Computed values

Calculations on the initial uptake of bis(cyclopentadienyl)cobalt with no inhibitor on pair of bare Mo(110) and, as its reference, amorphous SiO₂ with 4.1 OH/nm² (precursor partial pressure 10 Pa) with transition-state theory on optB88-vdW//r2SCAN+rVV10 (no better than guessing on published processes) (remark: r2SCAN+rVV10 missed its lab check on sticking probabilities; first steps on ideal surfaces, not a film's selectivity; one patch of a glass that a learned potential made; the slab has a lower form; this approach missed its lab check on selectivity; uptake on Mo(110) may be too high) yield a log10 of the uptake rate on Mo(110) over that on SiO2 (150 °C) of 7.1, a log10 of the uptake rate on Mo(110) over that on SiO2 (250 °C) of 5.6 and a log10 of the uptake rate on Mo(110) over that on SiO2 (350 °C) of 4.6.